Computed values

## a-SiO₂ (4.1 OH/nm²), reaction [C4H9O3P]H* + MoF6 → [C4H9O3P]MoF5* + HF at a full inhibitor layer of butylphosphonic acid (bound by BuPO3H2 + OH* → PC4H10O3* + H2O; 3.4 per nm²), less one molecule per cell,, 10 Pa gas pressure, 1.45 nm² cell
transition-state theory on HSE06-D3(BJ)//r2SCAN+rVV10 results
remark: not checked against measurements; a higher saddle may lie on the way; from a constrained structure, not a true saddle; one patch of a glass that a learned potential made; the products lie above the transition state; the slab has a lower form; the top may be a constrained point on the way into the layer; with estimated vibrations
activation energy for reaction out of the adsorbed state from the Arrhenius equation at 400 °C: 0.95 eV
log10 of the forward rate constant from the adsorbed state (s⁻¹) at 400 °C: 6.1
base-10 logarithm of the reactive sticking coefficient, 400 °C: -5.2